* amorphous form of InGaZnO4, In atom (bonded to 4 O and 1 H; to 4 O without the defect; 2.15 Å from the defect) at interstitial H (charge -1; as H on metal; nearest metals Zn at 1.6 Å, In at 2.1 Å, Zn at 2.8 Å, In at 3.0 Å and Ga at 3.3 Å): DFT (r2SCAN) (remark: not checked against measurements; a learned potential made the glass; usually not the lowest form at this charge; without the cell's charged background, about 0.2 eV higher per unit of positive charge; with the core hole its sign may differ) initial-state In 1s binding-energy shift (relative to its element's mean in the defect-free film) -0.17 eV, initial-state In 1s binding-energy shift (relative to the same atom without the defect) -0.02 eV